At the hybrid DFT (HSE06) level, carbon at an interstitial site near the interface of nitrided SiO2 with the polar basal faces of 4H-SiC (1.2 Å into the amorphous SiO2 from interface 1, the Si face, (0001), of 4H-SiC against nitrided SiO2, bonded to 1 C + 1 H at charge +2, bonded to 1 C + 1 H + 2 Si at charge -2) (remark: one site in one model; the defect moves or rebonds away from this site; this method missed its lab check; includes rebonding) shows a vertical (+1 → 0) level relative to the valence band maximum of 4H-SiC of 2.45 eV, an E_relax after vertical transition (+1 → 0) of 1.57 eV and an offset ΔQ of the potential energy minima in the configuration coordinate diagram, +1/0 of 13.2 amu^½ Å.